Simulation summary

We ran DFT-r2SCAN on an O_N center in layered hexagonal aluminium nitride in P6_3/mmc (1/24 substitution) and found that its lattice constant a is 3.302 Å, its lattice constant c is 4.134 Å, its mean distance from the doped site to its 5 nearest neighbours is 2.031 Å and its change in volume per atom is 0.809 %. Experiment gives AuZn (Pm-3m) a = 3.146 Å (B2 (CsCl type)). We ran DFT-PBE on B2 AuZn in Pm-3m and found that its lattice constant a is 3.186 Å.